Computed values

According to DFT-r2SCAN, an isolated sheet of NbSe2 (-0.75% in-plane biaxial strain) (remark: doubtful) has a density of states within about 0.4 eV of the Fermi level of 0.690 states/eV per atom.

According to DFT-PBEsol, Al substituting for Si in MnP-type PtSi (6.25% Al-doped) has a density of states within about 0.4 eV of the Fermi level of 0.228 states/eV per atom.

At the AM05 level, TaSiC2 in P3m1 shows a density of states within about 0.4 eV of the Fermi level of 0.301 states/eV per atom.

According to DFT-PBE, Ni3S4 in Fd-3m has a density of states within about 0.4 eV of the Fermi level of 0.613 states/eV per atom.

According to PW91, IrPtCu2Al8 in P422 has a density of states within about 0.4 eV of the Fermi level of 0.394 states/eV per atom.

At the DFT-PBEsol level, a neutral Te vacancy in Y2TeSe in R-3m (cell size N_atoms = 28) shows a density of states within about 0.4 eV of the Fermi level of 0.484 states/eV per atom.

According to PBE+D3, S substituting for N in In3NAs2 in P3m1 (1/4 substitution) has a density of states within about 0.4 eV of the Fermi level of 0.115 states/eV per atom.

At the PW91 level, O substituting for N (next to 6 Ti) in Hf2Ti3N5 in I4/mmm (10% O-doped) shows a density of states within about 0.4 eV of the Fermi level of 0.383 states/eV per atom.

According to DFT-r2SCAN, Na substituting for Hf in HfTi2N3 in P-3m1 (1/4 substitution) has a density of states within about 0.4 eV of the Fermi level of 0.322 states/eV per atom.

At the WC level, ScCoTe in P-43m (remark: doubtful: the average over energy may be far from the value at the Fermi level itself, and can even change the other way) shows a density of states within about 0.4 eV of the Fermi level of 0.603 states/eV per atom.

According to DFT-r2SCAN, a neutral Nb-on-Si antisite in NbSi2 in P3212 (27-atom cell) has a density of states within about 0.4 eV of the Fermi level of 0.326 states/eV per atom.

At the DFT-PBEsol level, TaMoIr2Si2 in Pmc21 shows a density of states within about 0.4 eV of the Fermi level of 0.502 states/eV per atom, a spin polarisation near the Fermi level of 0.84 % and a largest spin moment on one atom of 0.335 μB.

According to DFT-PBE, O substituting for F in Cs2CuF6 in Fm-3m (16.7% O) (remark: doubtful) has a density of states within about 0.4 eV of the Fermi level of 0.646 states/eV per atom and a spin polarisation near the Fermi level of -39.05 %.

According to WC, B2 MgAg in Pm-3m has a density of states within about 0.4 eV of the Fermi level of 0.285 states/eV per atom.

At the DFT-PBEsol level, a neutral Si antisite on the Ni site in CoNiSi4 in Pmmn (cell size N_atoms = 24) shows a density of states within about 0.4 eV of the Fermi level of 0.285 states/eV per atom.

According to WC, FeCo2Pd3 in Cm has a density of states within about 0.4 eV of the Fermi level of 0.939 states/eV per atom, a spin polarisation near the Fermi level of -68.50 % and a largest spin moment on one atom of 2.904 μB.

According to TPSS, GeSi2C2Sn in P3m1 has a density of states within about 0.4 eV of the Fermi level of 0.122 states/eV per atom.

At the PBE+D3(BJ) level, CsTeO4 in I41/amd shows a density of states within about 0.4 eV of the Fermi level of 0.838 states/eV per atom.

At the vdW-DF-cx level, a neutral Ge vacancy (site 1 of 2) in Ge2PbC3 in P3m1 (cell size N_atoms = 24) shows a density of states within about 0.4 eV of the Fermi level of 0.157 states/eV per atom.

At the optB88-vdW level, neutral interstitial C in LuRu3C in Cmmm (biaxial ε∥ = +2.4%, (110) plane in the ordered lattice's basis, cell size 30 atoms) shows a density of states within about 0.4 eV of the Fermi level of 0.505 states/eV per atom.

At the DFT-PBE level, Zr substituting for Ta in TaSiAs in P4/nmm (12.5% Zr-doped) shows a density of states within about 0.4 eV of the Fermi level of 0.255 states/eV per atom.

According to DFT-PBE, S substituting for O in Sr2MgReO6 in Fm-3m (1/24 substitution) has a density of states within about 0.4 eV of the Fermi level of 0.302 states/eV per atom, a spin polarisation near the Fermi level of 59.45 %, a net spin moment of the cell of 3.907 μB and a largest spin moment on one atom of 0.504 μB.

According to DFT-PBEsol, a Zn substitutional in Ni in Fm-3m (12.5% Zn-doped) has a density of states within about 0.4 eV of the Fermi level of 1.253 states/eV per atom, a spin polarisation near the Fermi level of -42.41 %, a net spin moment of the cell of 3.041 μB and a largest spin moment on one atom of 0.474 μB.

According to DFT (LDA), Hg substituting for Ga (12-fold site) in In2AlGa5 in Fmmm (20% Hg) has a density of states within about 0.4 eV of the Fermi level of 0.403 states/eV per atom.

According to DFT-r2SCAN, SrHfSb2 in R-3m has a density of states within about 0.4 eV of the Fermi level of 0.201 states/eV per atom.

At the DFT-PBEsol level, Ni substituting for Cu in CoCuAl3 in P3m1 (1/6 substitution) shows a density of states within about 0.4 eV of the Fermi level of 0.345 states/eV per atom.

At the DFT-PBEsol level, P substituting for N (site 3 of 3) in Ti6CN5 in P2/m (10% P-doped) shows a density of states within about 0.4 eV of the Fermi level of 0.382 states/eV per atom.

According to DFT-PBEsol, FeCo2Ni in P4/mmm has a density of states within about 0.4 eV of the Fermi level of 0.982 states/eV per atom, a shear modulus (Hill average) of 106.8 GPa, a Young's modulus (Hill average) of 277.6 GPa, an elastic constant C11 of 308.1 GPa, an elastic constant C12 of 199.2 GPa and an elastic constant C13 of 193.0 GPa.

At the DFT-r2SCAN level, Na2Re2AsP in P4mm (biaxially strained by +3% in the (001) plane) shows a density of states within about 0.4 eV of the Fermi level of 0.524 states/eV per atom.

At the DFT-PBE level, WMoSi4 in C2/m shows a density of states within about 0.4 eV of the Fermi level of 0.131 states/eV per atom.

According to DFT-PBEsol, Al substituting for Si (next to 5 Si and 5 W) in W2GeSi3 in Aem2 (5.56% Al-doped) has a density of states within about 0.4 eV of the Fermi level of 0.172 states/eV per atom.

At the DFT-r2SCAN level, Ga substituting for Si in WTiSi2 in P-6m2 (25% Ga-doped) shows a density of states within about 0.4 eV of the Fermi level of 0.525 states/eV per atom.